Computed values

K2YO6I (space group Fm-3m), (110) surface, 11.6 Å film by r²SCAN+D3(BJ) → electron affinity 3.46 eV
YbFe4Ge2 (ytterbium iron germanide) (space group P42/mnm), (100) face, 3.5 Å thick film by PBEsol → surface energy 1.94 J/m²
CaMgCu2P2 (space group P-3m1), (11-20) surface, 7.9 Å film by r2SCAN → mean distance to the nearest neighbour 2.454 Å, distance between the film's outermost nuclei 6.053 Å, shortest distance between two atoms 2.297 Å
V2W3N5 (vanadium tungsten nitride) (space group P-6m2), neutral vanadium vacancy defect (Va(V)), 40-site supercell by OFR2 → density of states within about 0.4 eV of the Fermi level 0.439 states/eV per atom
RbCuFCl2 (space group I4/mcm), (100) surface, 14.6 Å film by LDA (remark: doubtful: the k-mesh, or the interpolation on it, may be too coarse) → density of states within about 0.2 eV of the Fermi level 0.213 states/eV per atom
MgScPdNi (space group F-43m) by PBEsol → density of states within about 0.4 eV of the Fermi level 0.614 states/eV per atom
VRh8 intermetallic, (100)-oriented film, ~8 Å thick ({110} of the parent cubic lattice), outermost Rh replaced by Ni by r2SCAN (remark: doubtful) → work function 4.43 eV
Zr3Rh2AuAl3 (space group P-62m), neutral Al vacancy, 27-atom cell, from the pure elements by r²SCAN+SOC (remark: doubtful: it includes the strain energy of another functional's geometry) → defect formation energy 2.28 eV